DFT results

formula & space group & case & method & remark & A_iso(⁵¹V) [MHz] & axial anisotropy (A∥ − A_iso)/2 of the ⁵¹V hyperfine tensor [MHz] \\
\hline
α-Al2O3 & - & vanadium on the aluminum site, charge +1, spin 1/2, about C1 symmetry, nucleus: V with 6 O at 1.80 to 2.00 Å, part of the defect and with the most spin & r2SCAN on HSE06 geometries & transition-metal guests' couplings missed their lab check; the orbital term is left out, and may be large & -95.2 & -103 \\
antiferrodistortive TiSrO3 & - & vanadium on the titanium site, charge -1, spin 1, about C1 symmetry, nucleus: V with 6 O at 1.96 to 2.03 Å, part of the defect and with the most spin & DFT-HSE06 & transition-metal guests' couplings missed their lab check; some of the distortion may be the host's own; the orbital term is left out, and may be large & -125 & 49.5 \\
4H-SiC & No. 186 & vanadium on the silicon site neighboring a carbon-on-silicon antisite, 4H polytype, charge 0, spin 1/2, on the quasi-cubic site of Si and the quasi-cubic site of Si, about C1 symmetry, nucleus: V with 4 C at 1.96 to 1.99 Å, part of the defect and with the most spin & DD-PBE0 on HSE06 geometries & transition-metal guests' couplings missed their lab check; the orbital term is left out, and may be large & -51.7 & 84.7 \\
zinc-blende SiGe & F-43m & interstitial vanadium (V, which isn't a vacancy), an ordered alloy, charge +1, spin 2, about Td symmetry, nucleus: V with 4 Si at 2.51 Å and 6 Ge at 2.80 to 2.82 Å, part of the defect and with the most spin & DD-PBE0 on HSE06 geometries & transition-metal guests' couplings missed their lab check; the ground state is unsure; a mean over unlike nuclei or directions; the orbital term is left out, and may be large & -50.5 & 0.00 \\
zinc-blende GaAs & No. 216 & vanadium on the gallium site, charge 0, spin 1, about Td symmetry, nucleus: V with 4 As at 2.47 Å, part of the defect and with the most spin & r2SCAN on HSE06 geometries & transition-metal guests' couplings missed their lab check; the orbital term is left out, and may be large & 16.7 & 0.00 \\
hafnon (HfSiO4) & - & vanadium on the hafnium site, charge -2, spin 3/2, about C2v symmetry, nucleus: V with 6 O at 2.12 to 2.22 Å, part of the defect and with the most spin & r2SCAN on HSE06 geometries & transition-metal guests' couplings missed their lab check; the orbital term is left out, and may be large & -130 & -3.23 \\
diamond cubic Si & Fd-3m & Au on Si's site next to interstitial vanadium (V, which isn't a vacancy), charge +2, spin 1, about C2v symmetry, nucleus: V with 9 Si at 2.45 to 2.77 Å and 1 Au at 2.75 Å, part of the defect and with the most spin & PBEsol on HSE06 geometries & transition-metal guests' couplings missed their lab check; the orbital term is left out, and may be large & -52.9 & 16.7 \\
monoclinic HfO2 & - & vanadium on the hafnium site, charge -2, spin 3/2, about C1 symmetry, nucleus: V with 6 O at 2.04 to 2.29 Å, part of the defect and with the most spin & DFT-HSE06 & transition-metal guests' couplings missed their lab check; the orbital term is left out, and may be large & -146 & 5.27 \\